Q: What does SCAN give for monoclinic ordered Ge0.5Si2.5N4 (Pm)?
A: The calculated band gap is 4.44 eV.